Computed values

crystal & symmetry & system & functional & remark & result \\
\hline
TiZn2Al5 & C2/m & - & MACE-MPA-0 (machine-learned potential) & doubtful & lowest optical phonon frequency at Γ (imaginary shown as negative) 91.01 cm-1 \\
MoCr$_{4}$Al & F$\bar{4}$3m, cubic & - & DFT-PBEsol & - & Poisson's ratio (Hill) 0.309; v$_{L}$ (polycrystal) 7.223 km s⁻¹; polycrystalline transverse sound velocity 3.796 km s⁻¹; Θ$_{D}$ (elastic) 544.9 K \\
C$_{5}$H$_{12}$Te$_{4}$ & I$\bar{4}$, tetragonal & - & SCAN & doubtful & directionally averaged hole effective mass (harmonic mean) 1.882 m0 \\
LuScMn$_{4}$C$_{4}$ & F222, orthorhombic & +3.6% biaxial strain in the (001) plane & PET-MAD-S 1.6 (machine-learned potential) & - & atomic volume 11.2 A^3/atom \\
PdSe2Br6 & P-1 & - & optB88-vdW & doubtful & directionally averaged hole effective mass (harmonic mean) 0.849 m0 \\
Ni$_{5}$Cu$_{4}$Sn$_{2}$Sb & P3m1, trigonal & - & revTPSS & - & near-Fermi-level density of states (DOS, window half-width ≈ 0.4 eV) 0.562 states/eV per atom \\
NaAu$_{3}$ZrTe$_{4}$ & P$\bar{4}$2m, tetragonal & -3.6% biaxial strain in the (100) plane, other dimensions held & r²SCAN+SOC & doubtful & directionally averaged hole effective mass (harmonic mean) 0.860 m0 \\
CrIr$_{3}$ & P6$_{3}$/mmc, hexagonal & +1.5% uniaxial strain along [0001] & DFT-r2SCAN & - & net magnetic moment μ 0.24 μB per atom \\
Ni$_{5}$CuSi$_{4}$ & P4/mmm, tetragonal & - & MACE-MPA-0 (machine-learned potential) & - & atomic volume 11.2 A^3/atom \\
Sc$_{2}$Ni$_{9}$Ga & P4/mmm, tetragonal & -2.4% biaxial strain in the (001) plane & DFT (LDA) & doubtful & strain-induced change in total energy 9.093 meV/atom; average in-plane stress (tensile positive) -5.499 GPa \\
InGeS3 & C2/m & - & mBJ & - & electron band mass 0.38 m0 \\
Ti$_{4}$Ag$_{3}$Au$_{5}$ & I4mm, tetragonal & I4mm order with 40% unlike pairs & DFT-r2SCAN & - & atomic volume 17.3 A^3/atom \\
Ni$_{3}$CuAl$_{2}$ & P3m1, trigonal & - & EAM (force field) & doubtful: it relaxed to a cell whose proportions differ from the given one's by over 8% & stiffness matrix element C44 22.84 GPa; Poisson's ratio (Hill) 0.303; v$_{L}$ (polycrystal) 4.040 km s⁻¹; polycrystalline transverse sound velocity 2.149 km s⁻¹; Θ$_{D}$ (elastic) 305.7 K \\
Cu$_{2}$Au$_{3}$Sb & Cmmm, orthorhombic & - & DFT (LDA) & - & atomic volume 16.2 A^3/atom \\
Ti$_{2}$MnPt$_{2}$CuMg$_{2}$ & P$\bar{4}$m2, tetragonal & - & DFT-PBEsol & - & bulk modulus 157 GPa \\
Ag$_{4}$Zn$_{2}$TiGeSe$_{8}$ & C2, monoclinic & - & LC-ωPBE & - & theoretical direct gap E$_{g}$,dir 6.601 eV \\